Computed values

Crystal & Symmetry & Case & Theory & Remark & Nearest-neighbour Ir–O distance, charge state -3 [Å] & Ir dopant offset from the lattice site at q = -3 [Å] & Nearest-neighbour Ir–O distance, charge state -5 [Å] & Ir dopant offset from the lattice site at q = -5 [Å] \\
\hline
HfSiO4 & I41/amd & Ir on Hf's site & HSE06 & this charge state isn't settled & 2.07 & 0.71 & 2.07 & 0.76 \\